Calculated properties

crystal, space group, system, functional, remark, result
MgO, -, "nickel on the magnesium site (Ni(Mg)), charge 0, spin 1, about Oh symmetry, nucleus: O with 5 Mg at 2.10 Å and 1 Ni at 2.11 Å, 2.11 Å from the atom with the most spin, mean of 6 alike", r2SCAN on HSE06 geometries, -, ¹⁷O nuclear quadrupole coupling e²Qq/h -1.75 MHz; ∫(ρ↑ − ρ↓) dV over the atom's Voronoi cell 0.052 electrons
"CH₃CCHCCH₂* → CH₂CCHCCH₂* + H* step on the (001) face of Al/Cu-terminated η2-CuAl, indexed with b < c < a", -, -, optB88-vdW//rev-vdW-DF2, not checked against measurements, "surface reaction energy ΔE, each adsorbate in its own cell 0.31 eV"
interstitial Cl in amorphous In-Ga-Zn oxide (In:Ga:Zn = 2:1:1), -, "at a site where it rests at charge -1 as a chloride ion, with Cl bonded to Ga at 2.49 Å, In at 2.68 Å, In at 2.74 Å, In at 2.93 Å, Fermi level at the conduction band minimum, against ½Cl2", HISS, a learned potential made the glass; not checked against measurements; one site in one model; includes a lasting rearrangement of the glass, E^f (q = -1) -0.88 eV
cubic Sc₂O₃, Ia3̄, "vanadium on the scandium site, on the 24d site with 6 O neighbours at a mean 2.12 Å", r2SCAN with HSE06 band edges, this method missed its lab check on levels, zero-phonon energy for electron capture at a centre of charge +1 2.88 eV; lattice relaxation energy for electron capture by the +1 charge state 1.00 eV; mean phonon energy Eph for capture of an electron by the +1 charge state 74 meV; lower bound to the Huang-Rhys S factor for electron capture at a centre in charge state +1 13.5; classical barrier for nonradiative electron capture in the +1 charge state 0.88 eV; emission FWHM at 300 K for electron capture in charge state +1 0.68 eV
alpha-quartz SiO₂, P3₂21, "lead on the silicon site (Pb(Si)), charge -1, spin 1/2, about C1 symmetry, nucleus: O with 1 Si at 1.58 Å and 1 Pb at 2.13 Å, 2.13 Å from the atom with the most spin", HSE06 hybrid DFT, -, isotropic part of the ¹⁷O hyperfine tensor -117 MHz; anisotropic ¹⁷O hyperfine coupling constant b (A∥ = a + 2b) -30.6 MHz; ∫(ρ↑ − ρ↓) dV over the atom's Voronoi cell 0.185 electrons; integrated s spin density inside the atomic PAW sphere 0.014 electrons; p-projected spin magnetization within the atom's PAW sphere 0.156 electrons
ordered Hf₀.₅Zr₀.₅O₂, Pc, "titanium on the hafnium site adjacent to gallium on the hafnium site (Ti(Hf)–Ga(Hf)), polar orthorhombic phase, Hf and Zr in alternate (001) planes, charge 0, spin 1/2, about C1 symmetry, nucleus: Zr with 7 O at 2.03 to 2.29 Å, 3.53 Å from the atom with the most spin", DD-PBE0 on HSE06 geometries, "hardly checked against measurements for such a metal; a lower, rearranged state exists; the isotropic part lacks core polarization", ⁹¹Zr anisotropic hyperfine coupling constant b (A∥ = a + 2b) -0.50 MHz
a Si vacancy near the interface of nitrided SiO2 on Si0.75Ge0.25(110) strained to Si, -, "2.7 Å into the Si0.75Ge0.25 from interface 1, at a site bonded to 2 Ge + 2 Si", HSE06 hybrid DFT, one site in one model; a nearby site is lower; a lower state of another sort isn't counted; the defect moves or rebonds away from this site; includes a wider rearrangement of the stack; its rebonding leaves an atom further out short of a bond; this method missed its lab check, thermodynamic charge transition level ε(0/-1) referenced to the Si₀.₇₅Ge₀.₂₅ valence band maximum 0.69 eV; depth of the (0/-1) level below the Si₀.₇₅Ge₀.₂₅ conduction band minimum 0.21 eV; Fermi level above the amorphous SiO₂ VBM at which charge states 0 and -1 have equal formation energy 4.46 eV; E_CBM(a-SiO₂) − ε(0/-1) 3.01 eV
rutile GeO₂, P4₂/mnm, "palladium on the germanium site (Pd(Ge)), charge -1, spin 1/2, about C2h symmetry, nucleus: Pd with 6 O at 1.97 to 2.08 Å, part of the defect and with the most spin", PBEsol on HSE06 geometries, "transition-metal guests' couplings missed their lab check; the orbital term is left out, and may be large", axial term (A∥ − a)/2 of the hyperfine interaction with the palladium-105 nucleus -38.4 MHz